Computed values

the reaction AlF* → Al* + F* on Mo(321); rev-vdW-DF2; Al-F bond length in the transition state (breaking bond) 2.45 Å; modulus of the imaginary harmonic frequency of the transition structure on a rigid slab 109 cm^-1; Q_ads^TS (Bader, net) -0.12 e; zero-point energy correction to the forward activation energy -0.02 eV
surface reaction AlF3* → AlF2* + F* on the Al-terminated γ-TiAl(110) surface; rev-vdW-DF2; Al-F bond length in the transition state (breaking bond) 3.05 Å; modulus of the imaginary harmonic frequency of the transition structure on a rigid slab 121 cm^-1; Q_ads^TS (Bader, net) -1.61 e; zero-point energy correction to the forward activation energy -0.03 eV